DFT results

r²SCAN+rVV10 with HSE06 band edges run on BeSe(110) (F-43m)/InGaZnO4(11-20) (R3m) heterostructure finished: valence offset (film less substrate) = 2.38 eV, conduction offset (film less substrate) = 2.72 eV